Sr2SeAt2 (P-3m1) was studied in r2SCAN+rVV10, where its astatine electric field gradient (V_zz) equals 12.4 ×10²¹ V/m² and its EFG asymmetry parameter η at the At site equals 0.00.
CaLa2Ni8Pt (R-3m, no. 166) was studied in DFT-r2SCAN, where its calcium electric field gradient (V_zz) equals 3.86 ×10²¹ V/m², its EFG asymmetry parameter η at the Ca site equals 0.00, its magnitude of the Ca quadrupole coupling constant equals 3.81 MHz, its highest Ca NQR frequency equals 0.815 MHz, its lanthanum electric field gradient (V_zz) equals 2.49 ×10²¹ V/m² and its EFG asymmetry parameter η at the La site equals 0.00.
SrPd2Ga5 (Immm) was studied in DFT-r2SCAN, where its strontium electric field gradient (V_zz) equals 5.06 ×10²¹ V/m², its EFG asymmetry parameter η at the Sr site equals 0.06, its magnitude of the Sr quadrupole coupling constant equals 37.3 MHz, its highest Sr NQR frequency equals 6.22 MHz, its palladium electric field gradient (V_zz) equals -1.38 ×10²¹ V/m² and its EFG asymmetry parameter η at the Pd site equals 0.96.
Within DFT-r2SCAN, SrMgAu5 (I-4m2, no. 119) is found to have a strontium electric field gradient (V_zz) of 0.12 ×10²¹ V/m², an EFG asymmetry parameter η at the Sr site of 0.00, a magnitude of the Sr quadrupole coupling constant of 0.860 MHz, a highest Sr NQR frequency of 0.143 MHz, a magnesium electric field gradient (V_zz) of -1.25 ×10²¹ V/m² and an EFG asymmetry parameter η at the Mg site of 0.00.
Within r2SCAN+rVV10, CeYH2Br4 (P-6m2) is found to have an yttrium electric field gradient (V_zz) of 4.69 ×10²¹ V/m² and an EFG asymmetry parameter η at the Y site of 0.03.
Within DFT-r2SCAN, PrGaO3 (Pnma, no. 62) is found to have a gallium electric field gradient (V_zz) of -0.58 ×10²¹ V/m², an EFG asymmetry parameter η at the Ga site of 0.44, a magnitude of the Ga quadrupole coupling constant of 2.41 MHz and a highest Ga NQR frequency of 1.24 MHz.
Bi4TaO8Cl (P4/mmm, no. 123) was studied in DFT-r2SCAN, where its tantalum electric field gradient (V_zz) equals 7.56 ×10²¹ V/m², its EFG asymmetry parameter η at the Ta site equals 0.00, its magnitude of the Ta quadrupole coupling constant equals 580 MHz, its highest Ta NQR frequency equals 124 MHz, its chlorine electric field gradient (V_zz) equals 0.80 ×10²¹ V/m² and its EFG asymmetry parameter η at the Cl site equals 0.00.
Within r2SCAN+U, Rb2NpO2Br4 (C2/m, no. 12) is found to have a rubidium electric field gradient (V_zz) of -0.36 ×10²¹ V/m², an EFG asymmetry parameter η at the Rb site of 0.74, a magnitude of the Rb quadrupole coupling constant of 1.16 MHz, a highest Rb NQR frequency of 0.632 MHz, an oxygen electric field gradient (V_zz) of 1.47 ×10²¹ V/m² and an EFG asymmetry parameter η at the O site of 0.07.
Within DFT-r2SCAN, Ca16Mg12Zn (Cm, no. 8) is found to have a zinc electric field gradient (V_zz) of 1.10 ×10²¹ V/m², an EFG asymmetry parameter η at the Zn site of 0.74, a magnitude of the Zn quadrupole coupling constant of 3.24 MHz and a highest Zn NQR frequency of 0.893 MHz.
Tl3Sc3HfSe8 (R-3m, no. 166) was studied in r2SCAN+rVV10, where its thallium electric field gradient (V_zz) equals -8.71 ×10²¹ V/m², its EFG asymmetry parameter η at the Tl site equals 0.05, its scandium electric field gradient (V_zz) equals -0.41 ×10²¹ V/m², its EFG asymmetry parameter η at the Sc site equals 0.52, its magnitude of the Sc quadrupole coupling constant equals 2.19 MHz and its highest Sc NQR frequency equals 0.456 MHz.
Ra2Mg(BO3)2 (R-3m, no. 166) was studied in DFT-r2SCAN, where its radium electric field gradient (V_zz) equals 41.1 ×10²¹ V/m², its EFG asymmetry parameter η at the Ra site equals 0.00, its magnesium electric field gradient (V_zz) equals 0.43 ×10²¹ V/m², its EFG asymmetry parameter η at the Mg site equals 0.00, its magnitude of the Mg quadrupole coupling constant equals 2.09 MHz and its highest Mg NQR frequency equals 0.626 MHz.
BaPdAuIn (R3m) was studied in DFT-r2SCAN, where its barium electric field gradient (V_zz) equals -10.7 ×10²¹ V/m², its EFG asymmetry parameter η at the Ba site equals 0.00, its magnitude of the Ba quadrupole coupling constant equals 61.2 MHz, its highest Ba NQR frequency equals 30.6 MHz, its palladium electric field gradient (V_zz) equals 8.62 ×10²¹ V/m² and its EFG asymmetry parameter η at the Pd site equals 0.00.
BaAuPuS3 (Cmcm, no. 63) was studied in DFT-r2SCAN, where its barium electric field gradient (V_zz) equals -2.04 ×10²¹ V/m², its EFG asymmetry parameter η at the Ba site equals 0.66, its magnitude of the Ba quadrupole coupling constant equals 11.6 MHz and its highest Ba NQR frequency equals 6.22 MHz.
Gd2TiO5 (P2_1/c, no. 14) was studied in DFT-r2SCAN, where its titanium electric field gradient (V_zz) equals 7.72 ×10²¹ V/m², its EFG asymmetry parameter η at the Ti site equals 0.97, its magnitude of the Ti quadrupole coupling constant equals 46.1 MHz and its highest Ti NQR frequency equals 8.89 MHz.
Within DFT-r2SCAN, Y5RuGe2 (Pnma) is found to have a ruthenium electric field gradient (V_zz) of 13.3 ×10²¹ V/m², an EFG asymmetry parameter η at the Ru site of 0.25, a magnitude of the Ru quadrupole coupling constant of 148 MHz, a highest Ru NQR frequency of 43.8 MHz, a germanium electric field gradient (V_zz) of 4.89 ×10²¹ V/m² and an EFG asymmetry parameter η at the Ge site of 0.38.
Within r2SCAN+U, Bi5Cu2O12 (C2/m, no. 12) is found to have a copper electric field gradient (V_zz) of -2.30 ×10²¹ V/m², an EFG asymmetry parameter η at the Cu site of 0.36, a magnitude of the Cu quadrupole coupling constant of 12.2 MHz and a highest Cu NQR frequency of 6.25 MHz.
GaSn2Bi (R3m, no. 160) was studied in r2SCAN+rVV10, where its gallium electric field gradient (V_zz) equals 5.03 ×10²¹ V/m², its EFG asymmetry parameter η at the Ga site equals 0.00, its magnitude of the Ga quadrupole coupling constant equals 20.8 MHz, its highest Ga NQR frequency equals 10.4 MHz, its bismuth electric field gradient (V_zz) equals 21.3 ×10²¹ V/m² and its EFG asymmetry parameter η at the Bi site equals 0.00.
Within DFT-r2SCAN, CaPdAl (Pnma) is found to have a calcium electric field gradient (V_zz) of 1.64 ×10²¹ V/m², an EFG asymmetry parameter η at the Ca site of 0.02, a magnitude of the Ca quadrupole coupling constant of 1.62 MHz, a highest Ca NQR frequency of 0.347 MHz, a palladium electric field gradient (V_zz) of 7.58 ×10²¹ V/m² and an EFG asymmetry parameter η at the Pd site of 0.70.
YAu2In2 (Pmmn) was studied in DFT-r2SCAN, where its yttrium electric field gradient (V_zz) equals -3.46 ×10²¹ V/m² and its EFG asymmetry parameter η at the Y site equals 0.72.
Within DFT-r2SCAN, Au2AgIn (Pmmn, no. 59) is found to have a silver electric field gradient (V_zz) of -1.27 ×10²¹ V/m², an EFG asymmetry parameter η at the Ag site of 0.50, an indium electric field gradient (V_zz) of -1.44 ×10²¹ V/m², an EFG asymmetry parameter η at the In site of 0.42, a magnitude of the In quadrupole coupling constant of 26.8 MHz and a highest In NQR frequency of 4.41 MHz.
Within DFT-r2SCAN, BaYMnS4 (P-1, no. 2) is found to have a manganese electric field gradient (V_zz) of 8.31 ×10²¹ V/m², an EFG asymmetry parameter η at the Mn site of 0.48, a magnitude of the Mn quadrupole coupling constant of 66.3 MHz and a highest Mn NQR frequency of 19.1 MHz.
ZrAuZn4 (P6/mmm, no. 191) was studied in DFT-r2SCAN, where its zirconium electric field gradient (V_zz) equals -7.53 ×10²¹ V/m², its EFG asymmetry parameter η at the Zr site equals 0.00, its magnitude of the Zr quadrupole coupling constant equals 32.1 MHz, its highest Zr NQR frequency equals 9.62 MHz, its zinc electric field gradient (V_zz) equals 5.19 ×10²¹ V/m² and its EFG asymmetry parameter η at the Zn site equals 0.00.
Within DFT-r2SCAN, YPt4Cu (F-43m) is found to have an yttrium electric field gradient (V_zz) of 0.00 ×10²¹ V/m² and a copper electric field gradient (V_zz) of 0.00 ×10²¹ V/m².
Within DFT-r2SCAN, Cs2RbAg2F7 (I4/mmm, no. 139) is found to have a cesium electric field gradient (V_zz) of -0.79 ×10²¹ V/m², an EFG asymmetry parameter η at the Cs site of 0.00, a magnitude of the Cs quadrupole coupling constant of 0.066 MHz, a highest Cs NQR frequency of 0.014 MHz, a rubidium electric field gradient (V_zz) of 0.11 ×10²¹ V/m² and an EFG asymmetry parameter η at the Rb site of 0.00.